DFT results

Ag3GaS3 [P21/c]
functional: r2SCAN
occupied S 3p band centre relative to the VBM: -3.20 eV

K2NaAcBr6 [P21/c, #14]
functional: r²SCAN+rVV10
occupied Br 4p band centre relative to the VBM: -0.74 eV

ordered SnSe0.5S0.5 [Pmn21, #31]
functional: r²SCAN+rVV10
occupied S 3p band centre relative to the VBM: -3.24 eV

Ag5BiS4 [Immm, #71]
functional: r2SCAN
occupied S 3p band centre relative to the VBM: -3.40 eV

HgGa2Se3S [P1, #1]
functional: r²SCAN+rVV10
occupied Se 4p band centre relative to the VBM: -2.23 eV
n(S 3p) per atom summed over filled states: 4.7
occupied S 3p band centre relative to the VBM: -2.59 eV

Cs3PaSn2Te6 [C2/m]
functional: r²SCAN+rVV10
occupied Sn 5s band centre relative to the VBM: -5.52 eV
n(Sn 5p) per atom summed over filled states: 1.8
n(Te 5s) per atom summed over filled states: 1.7
occupied Te 5s band centre relative to the VBM: -10.51 eV
n(Te 5p) per atom summed over filled states: 4.6
occupied Te 5p band centre relative to the VBM: -1.88 eV

Cs2Na2ZrTe4 [C222]
functional: r²SCAN+rVV10
occupied Te 5p band centre relative to the VBM: -1.39 eV

Ba2Cu2US5 [C2/m, #12]
functional: r2SCAN
occupied U 5f band centre relative to the VBM: -0.96 eV
n(S 3p) per atom summed over filled states: 5.0
occupied S 3p band centre relative to the VBM: -3.51 eV

CsBeInI4 [P21/m]
functional: r²SCAN+rVV10
occupied I 5p band centre relative to the VBM: -2.02 eV

PbTcCl6 [C2/m, #12]
functional: r²SCAN+rVV10
occupied Cl 3p band centre relative to the VBM: -2.29 eV

CuAsSe2 [Pna21, #33]
functional: r2SCAN
occupied Se 4p band centre relative to the VBM: -3.59 eV

Cs3Tl3CdBr8 [R-3m, #166]
functional: r²SCAN+rVV10
occupied Cd 4d band centre relative to the VBM: -7.26 eV
n(Br 4p) per atom summed over filled states: 5.6
occupied Br 4p band centre relative to the VBM: -1.36 eV

KUH2Br8 [P-1, #2]
functional: r²SCAN+rVV10
occupied H 1s band centre relative to the VBM: -5.10 eV
n(Br 4p) per atom summed over filled states: 5.2
occupied Br 4p band centre relative to the VBM: -1.69 eV

Li2TlAgCl6 [R3, #146]
functional: r2SCAN
occupied Cl 3p band centre relative to the VBM: -2.32 eV

CsAsSe3 [P21, #4]
functional: r²SCAN+rVV10
occupied Se 4p band centre relative to the VBM: -2.26 eV

LaSCl [P21/c]
functional: r²SCAN+rVV10
occupied Cl 3p band centre relative to the VBM: -2.80 eV